DFT results

* Cu₂GaAlSe₄ in I-42m, tetragonal, (102) slab, outermost layer Cu₂GaAlSe₄, subsurface Cu₂GaAlSe₄: DFT-r2SCAN surface energy 0.4 J/m2
* CdZnSe₂ in R3m, rhombohedral, selenium antisite on the zinc site: r2SCAN+rVV10 with HSE06 band edges transition level above valence band (+1/0) 0.34 eV, transition level below conduction band (+1/0) 1.38 eV, transition level above valence band (0/-1) 1.41 eV, transition level below conduction band (0/-1) 0.32 eV, transition level above valence band (-1/-2) 1.46 eV, transition level below conduction band (-1/-2) 0.27 eV
* Sr₆Bi₃O₂ in I4/mmm, tetragonal, (103) slab, outermost layer Bi, subsurface 2 Sr: r2SCAN+rVV10 outer atoms move out from slab middle (Bi) -0.12 Å
* La3Y2Mg3 in Immm, (013) surface, ending in Mg over Mg and Mg: DFT-r2SCAN work function 3.4 eV
* Sr₂Rh₄GaSb₃ in P-4m2, tetragonal, (001) slab, outermost layer Sb, subsurface 2 Rh: DFT-r2SCAN work function 4.3 eV
* orthorhombic CaZrO₃ in Pnma, orthorhombic, vacant calcium site: r2SCAN with HSE06 band edges (remark: further charges may be stable) transition level above valence band (+4/+3) 0.01 eV, transition level below conduction band (+4/+3) 5.63 eV, transition level above valence band (+3/+2) 0.78 eV, transition level below conduction band (+3/+2) 4.87 eV, transition level above valence band (+2/-2) 1.22 eV, transition level below conduction band (+2/-2) 4.42 eV
* BaAgSF in P4/nmm, tetragonal, neutral vacant barium site, Ba-rich: DFT-r2SCAN unrelaxed formation energy 8.38 eV, change of net moment 0.0 μB
* Sr3Ge2B6O16 in P-1, interstitial H: r2SCAN with HSE06 band edges transition level above valence band (+1/-1) 3.81 eV, transition level below conduction band (+1/-1) 2.80 eV
* AlₓRh₁₋ₓP (x = 0.733) in F-43m, cubic, randomly mixed alloy: DFT-r2SCAN mean nearest neighbour distances (Al–P) 2.37 Å, mean nearest neighbour distances (Rh–P) 2.28 Å
* BaMg5As4 in P-3m1, self-trapped hole: DFT-r2SCAN (remark: no self-trapped carrier was found) trapping energy 0.00 eV
* m-HfO₂, lutetium substitutional on hafnium neighboring an indium substitutional on hafnium: PBE0 (remark: the host may rearrange around In_Hf–Lu_Hf(0)) binding energy (positive if they attract) (In_Hf(0) + Lu_Hf(0) → In_Hf–Lu_Hf(0)) 1.32 eV
* NaSm₃SiS₇ in P6₃, hexagonal, (10-10) slab, outermost layer half a plane of Na, subsurface S, from the bulk band edges: DFT-r2SCAN (remark: 4f levels left out) electron affinity 1.9 eV